{"formula": "La2InN3", "sg": "Pnma", "xc": "r²SCAN", "shear modulus μ [GPa]": 61, "Young's modulus [GPa]": 157}
{"formula": "MoO3 (molybdenum trioxide)", "sg": "P63/m", "xc": "r²SCAN+U", "shear modulus μ [GPa]": 28, "Young's modulus [GPa]": 69}
{"formula": "CdZnSbAs", "sg": "Pca21", "xc": "r²SCAN", "shear modulus μ [GPa]": 30, "Young's modulus [GPa]": 76}
{"formula": "DyAlB4", "sg": "P6/mmm", "xc": "r²SCAN", "shear modulus μ [GPa]": 105, "Young's modulus [GPa]": 265}
{"formula": "Mo8O15N", "sg": "P1", "xc": "GGA-PBEsol", "shear modulus μ [GPa]": 124, "Young's modulus [GPa]": 325}
{"formula": "TlIn8Pb2", "sg": "I4/mmm", "xc": "r²SCAN", "shear modulus μ [GPa]": 4, "Young's modulus [GPa]": 11}
{"formula": "NaCa2Ga2N2H", "sg": "I4/mmm", "xc": "r²SCAN", "shear modulus μ [GPa]": 47, "Young's modulus [GPa]": 114}
{"formula": "BiCdO3", "sg": "R3", "xc": "r²SCAN", "shear modulus μ [GPa]": 47, "Young's modulus [GPa]": 126}
{"formula": "ScTi2Co2Sb3", "sg": "Pmn21", "xc": "r²SCAN+rVV10", "shear modulus μ [GPa]": 65, "Young's modulus [GPa]": 165}
{"formula": "Bi6Mo2TeO18", "sg": "P1", "xc": "r²SCAN", "shear modulus μ [GPa]": 51, "Young's modulus [GPa]": 117}
{"formula": "orthorhombic scandium molybdate", "xc": "r²SCAN", "shear modulus μ [GPa]": 24, "Young's modulus [GPa]": 57}
{"formula": "Hf2Ti3GeO12", "sg": "Pc", "xc": "r²SCAN", "shear modulus μ [GPa]": 90, "Young's modulus [GPa]": 234}
{"formula": "L12 CrNi3", "sg": "Pm-3m", "xc": "r²SCAN", "shear modulus μ [GPa]": 92, "Young's modulus [GPa]": 238}
{"formula": "TlCuO", "sg": "I41/a", "xc": "r²SCAN+U", "shear modulus μ [GPa]": 6, "Young's modulus [GPa]": 17}
{"formula": "CuB3SeS3", "sg": "Immm", "xc": "r²SCAN", "shear modulus μ [GPa]": 48, "Young's modulus [GPa]": 122}
{"formula": "MgIn6As4Se4", "sg": "F-43m", "xc": "r²SCAN+rVV10", "shear modulus μ [GPa]": 21, "Young's modulus [GPa]": 55}